Relaxed structures from a DFT study of these cases:
- bis(cyclopentadienyl)nickel adsorbed on methylated amorphous SiO2 (a model of SiOCH), with 2.8 Si-CH3 and 1.4 OH per nm²
- the reaction O-H* + NiCp2 → O-Ni(C5H5)* + CpH (NiCp2 = bis(cyclopentadienyl)nickel) on methylated amorphous SiO2 (a model of SiOCH), with 2.8 Si-CH3 and 1.4 OH per nm²

They can include metastable forms and reference structures, such as a clean host or a free molecule. Learned potentials proposed many of the starting structures, and made any amorphous part.

A slab (C9H24NiO56Si29, net moment 2 μB), relaxed in r2SCAN+rVV10 with the first 34 atoms held:
119
Lattice="12.0481 0 0 -0.1842 12.0409 0 0 0 32.5" pbc="T T F"
H 6.495 8.504 6
H 1.397 2.37 6.221
H 5.891 4.253 6.189
H 11.44 11.547 6.236
O 0.269 11.59 6.618
O 0.771 2.226 6.933
O 8.161 3.645 7.092
H 10.634 4.226 7.212
Si 6.606 3.958 7.436
Si 6.571 8.685 7.449
Si 0.771 0.764 7.654
O 7.192 10.182 7.744
H 2.94 4.14 7.884
Si 9.444 3.98 8.027
O 5.941 2.668 8.148
O 7.549 7.546 8.092
O 5.076 8.57 8.086
O 2.237 0.405 8.21
O 6.488 5.182 8.481
O 9.145 0.083 8.704
O 11.695 0.874 8.784
O 9.067 5.368 8.81
O 3.884 10.753 8.875
O 9.703 2.679 8.951
Si 7.654 6.183 8.968
Si 7.948 10.878 9
Si 3.326 0.06 9.346
Si 10.2 1.178 9.301
Si 4.285 9.267 9.312
O 8.806 9.659 9.647
O 2.968 8.441 9.835
O 6.863 11.426 10.101
O 5.329 9.28 10.562
O 2.308 11.819 10.685
Si 3.019 4.3 9.333
O 3.009 5.895 9.472
O 4.471 1.166 9.663
Si 5.37 2.514 9.673
O 4.39 3.749 9.989
O 1.812 3.604 10.164
O 7.3 6.466 10.513
Si 2.848 7.025 10.585
O 6.531 2.622 10.824
O 10.325 1.085 10.902
Si 9.203 9.478 11.212
O 1.41 6.792 11.303
O 11.73 3.259 11.534
O 10.681 10.024 11.475
O 4.134 7.033 11.586
Si 1.297 3.319 11.675
O 9.02 7.963 11.717
Si 7.096 11.467 11.714
Si 10.466 2.332 11.925
O 9.042 3.158 11.854
Si 7.673 7.089 11.948
Si 4.972 8.4 11.918
Si 7.587 2.411 12.044
Si 1.998 0.297 12.126
O 7.938 0.844 12.068
O 8.173 10.344 12.095
O 1.974 1.933 12.227
O 0.306 11.847 12.321
O 6.411 7.964 12.517
O 1.674 4.576 12.666
O 5.864 11.266 12.742
Si 1.15 6.128 12.768
Si 11.427 10.618 12.779
O 3.983 9.245 12.876
O 7.99 5.95 13.023
O 2.733 11.611 13.249
O 0.296 9.377 13.268
O 10.755 1.83 13.413
O 11.689 6.135 13.372
O 7.109 2.754 13.557
H 9.25 3.889 13.781
O 1.92 7.178 13.76
O 10.392 11.246 13.866
Si 3.355 10.281 13.953
Si 1.128 8.5 14.346
Si 5.975 11.244 14.407
Si 10.376 0.707 14.528
O 9.192 4.31 14.649
Si 8.488 5.784 14.566
H 7.067 9.103 14.687
H 8.276 10.38 14.727
O 6.258 0.721 14.93
O 8.82 1.012 14.877
H 3.389 1.297 14.915
Si 7.421 1.854 14.926
Si 11.264 6.528 14.935
O 9.674 6.856 14.925
O 2.268 9.508 14.888
O 4.525 10.739 14.945
C 7.271 10.113 15.043
H 6.229 5.428 15.432
O 0.032 7.897 15.372
H 2.296 3.662 15.526
C 7.081 6.047 15.716
H 6.769 7.092 15.67
O 11.325 0.85 15.792
H 11.512 4.215 15.769
C 2.951 1.562 15.863
C 11.765 5.214 16.123
H 7.234 10.11 16.136
C 2.38 2.82 16.195
H 0.793 5.278 16.294
Ni 0.888 1.316 16.362
C 7.242 2.765 16.507
H 6.304 3.32 16.544
H 8.07 3.439 16.706
H 7.345 5.824 16.75
C 2.824 0.706 16.99
H 2.957 11.717 17.035
H 11.271 5.37 17.085
H 7.207 2.011 17.297
C 1.903 2.746 17.534
C 2.178 1.439 18.025
H 1.385 3.527 18.069
H 1.91 1.059 18.999
